First-principles data

| Crystal | Space group | Case | Method | Result |
|---|---|---|---|---|
| In2AlAs2Sb | P3m1 | - | r2SCAN | lattice parameter a 4.319 Å; c-axis lattice parameter 10.67 Å |
| triclinic Na2BaSnO4 | No. 2 | - | PBE+D3(BJ) | V/N 15.6 Å³/atom |
| 3R-GaSe | - | 2D form, 4 layers thick | PBE+D3(BJ) | mean distance to the closest neighbouring atom 2.467 Å; thickness between the outermost atoms 28.64 Å; mean interlayer d-spacing 7.936 Å |
| Pd | Fm-3m | (111) surface, 11.4 Å film | PBE | mean distance to the closest neighbouring atom 2.781 Å; film thickness t from the outermost nuclear positions 9.080 Å; closest atom–atom distance 2.777 Å |
| Mg2SnSiN4 | I-4 | neutral Sn vacancy, 32-atom cell | RPBE | total magnetic moment per cell 4 μB; largest local magnetic moment (spin contribution) 0.520 μB |
| Na2ReBr6 | - | 2D form | HSE06 | net spin moment 0.33 μB/atom |
| AgInTe2 | R-3m | (11-20) surface, 4.2 Å film | MACE-MPA-0 (machine-learned potential) | surface energy 0.10 J/m^2 |
| (11-20) hexagonal Ti2Sn surface | No. 194 | 7.0 Å thick layer | PBE | calculated band gap 0.00 eV |